DFT results

SrIn2 in P63/mmc by DFT-LDA -> formation energy -0.57 eV per atom
AlCu in P63/mmc by PET-OMAD-S (machine-learned potential) -> formation energy -0.02 eV per atom [measured: AlCu (η2, C2/m): formation enthalpy -39.9 kJ/mol]
TaNbN2 in P-3m1 by DFT (PBE) (remark: doubtful: it includes the strain energy of another functional's geometry) -> formation energy -1.17 eV per atom
PtCuAl3 in P3m1 by DFT-LDA -> formation energy -0.63 eV per atom